Calculated properties

With HSE06, we obtain for oxygen vacancy near the interface of silicon (001) with HfSiO4 (2.7 Å into the amorphous HfSiO4 from interface 1, the upper (001) face of Si against HfSiO4, total charge 0, reaction: the O vacancy + H2 → 2 H on its cations) (remark: one path at one site in one model; an end point may not be fully relaxed; the path dips below its end; the end differs between HSE06 and r2SCAN; not checked against measurements) a final-state energy relative to the isolated neutral site and gas-phase H2 of -0.58 eV.